- In5 La1 Rh1 (space group P4/mmm, no. 123), Pb on the In site (12-fold site), sublattice concentration 1/20: r²SCAN density of states within about 0.4 eV of the Fermi level 0.401 states/eV per atom
- DyAl2 (space group Fd-3m): r²SCAN (remark: doubtful) density of states within about 0.4 eV of the Fermi level 2.349 states/eV per atom, spin polarisation near the Fermi level -79.64 %
- Ta3Al3C5 (space group Cm): GGA-PBEsol density of states within about 0.4 eV of the Fermi level 0.283 states/eV per atom
- η-AuSn₄ (space group Ccce, no. 68): GGA-PBE density of states within about 0.4 eV of the Fermi level 0.431 states/eV per atom
- Ac4 Ge2 Hg1 Li1 (space group R3̄m, no. 166), Ba on the Ac site (8-fold site), with 25% barium: SCAN density of states within about 0.4 eV of the Fermi level 0.721 states/eV per atom
- Hf1 Mo1 N2 (space group P6̄m2, no. 187), C on the N site, sublattice concentration 1/18: GGA-PBEsol density of states within about 0.4 eV of the Fermi level 0.260 states/eV per atom
- MgAgSb (space group I-4m2), neutral Mg vacancy, under +1.2% of biaxial strain in the (001) plane, 24-atom cell: LDA density of states within about 0.4 eV of the Fermi level 0.229 states/eV per atom
- TiMoPd2Si4 (space group P4/mmm), Au substituting for Pd (next to 2 Pd, 8 Si and 4 Ti), 1 in 8: AM05 density of states within about 0.4 eV of the Fermi level 0.482 states/eV per atom
- PdSe2 (space group Pa-3), Br substituting for Se, 1 in 16: r²SCAN density of states within about 0.4 eV of the Fermi level 0.540 states/eV per atom
- hexagonal rhenium diboride (space group P6₃/mmc, no. 194), S on the B site, sublattice concentration 1/16: r²SCAN density of states within about 0.4 eV of the Fermi level 0.152 states/eV per atom
- La1 Si8 Sr3 (space group R32, no. 155), Ge on the Si site (site 1 of 2), sublattice concentration 1/16: optB88-vdW density of states within about 0.4 eV of the Fermi level 0.349 states/eV per atom
- Se2 Ta1 Te2 W1 (space group P3m1, no. 156), neutral Te interstitial, 24 atoms per supercell: revPBE (remark: doubtful: the cells may differ in a second way, such as a distortion that only some of them made, so their differences needn't come from the stated change) density of states within about 0.4 eV of the Fermi level 0.194 states/eV per atom
- C1 Ge2 Si2 (space group R3m, no. 160): PBE+D3(BJ) density of states within about 0.4 eV of the Fermi level 0.138 states/eV per atom
- ordered Si₂.₅Ge₀.₅C₂ (space group Cm, no. 8), N on the C site (site 4 of 4), with 12.5% nitrogen: r²SCAN density of states within about 0.4 eV of the Fermi level 0.129 states/eV per atom
- C1 N1 Nb1 Zr1 (space group R3m, no. 160), neutral C-on-N antisite, 28 atoms per supercell: GGA-PBE density of states within about 0.4 eV of the Fermi level 0.316 states/eV per atom
- Ca1 In2 (space group P6₃/mmc, no. 194): PW91 density of states within about 0.4 eV of the Fermi level 0.178 states/eV per atom
- MoSiC2 (space group R3m), Ga substituting for Si, 1 in 7: GGA-PBEsol density of states within about 0.4 eV of the Fermi level 0.429 states/eV per atom
- β-diniobium nitride (space group P3̄1m, no. 162), neutral O interstitial, 27 atoms per supercell: GGA-PBEsol density of states within about 0.4 eV of the Fermi level 0.463 states/eV per atom
- Ni3 Pt3 Sb2 (space group P4̄m2, no. 115): GGA-PBE density of states within about 0.4 eV of the Fermi level 0.829 states/eV per atom
- WP2 (space group Cmc21), neutral P vacancy (4-fold site), 36-atom cell: GGA-PBEsol density of states within about 0.4 eV of the Fermi level 0.325 states/eV per atom
- B20 manganese monosilicide (space group P2₁3, no. 198): GGA-PBEsol density of states within about 0.4 eV of the Fermi level 0.769 states/eV per atom, spin polarisation near the Fermi level -20.55 %, largest spin moment on one atom 0.959 μB; vs experimental value: ordered moment = 0.4 μB (cubic B20, for Mn, helimagnetic ordered state)
- Ta3B4 (space group Immm), neutral B vacancy (9-fold site), 35-atom cell: GGA-PBEsol density of states within about 0.4 eV of the Fermi level 0.247 states/eV per atom
- TaNbRu6 (space group P4/mmm), neutral Nb-on-Ta antisite, 32-atom cell: MS2 density of states within about 0.4 eV of the Fermi level 1.034 states/eV per atom
- C14 Mg2Y (space group P63/mmc), neutral Mg vacancy (site 1 of 2), 36-atom cell: optB88-vdW density of states within about 0.4 eV of the Fermi level 1.123 states/eV per atom
- Mn3 Sn2 Ta2 V1 (space group Amm2, no. 38): GGA-PBE density of states within about 0.4 eV of the Fermi level 0.913 states/eV per atom, spin polarisation near the Fermi level -1.85 %, largest spin moment on one atom 1.865 μB
- Pd1 Pt3 Si4 (space group Pm, no. 6): GGA-PBEsol density of states within about 0.4 eV of the Fermi level 0.245 states/eV per atom
- RuPt4 (space group I4/mmm), neutral Pt vacancy (next to 8 Pt and 4 Ru), 25-atom cell: GGA-PBE density of states within about 0.4 eV of the Fermi level 1.270 states/eV per atom
- cobalt arsenide (CoAs) (space group Pnma, no. 62), (010)-oriented surface, thickness t = 7.0 Å: LDA density of states within about 0.4 eV of the Fermi level 0.904 states/eV per atom, largest spin moment on one atom 0.000 μB
- Ba1 O3 Ta1 (space group Pm3̄m, no. 221): GGA-PBE density of states within about 0.4 eV of the Fermi level 0.241 states/eV per atom, shear modulus (Hill average) 92.84 GPa, Young's modulus (Hill average) 237.1 GPa, elastic constant C11 337.5 GPa, elastic constant C12 96.64 GPa, elastic constant C44 77.94 GPa
- Hf2W2AlC3 (space group P-3m1), neutral Al vacancy, 48-atom cell: GGA-PBE density of states within about 0.4 eV of the Fermi level 0.361 states/eV per atom
- Ga4 In2 P3 Sb3 (space group Pmm2, no. 25): PBE+D3 density of states within about 0.4 eV of the Fermi level 0.046 states/eV per atom
- ordered Sn₀.₃₇₅Si₀.₆₂₅ (space group P3m1, no. 156): SCAN density of states within about 0.4 eV of the Fermi level 0.179 states/eV per atom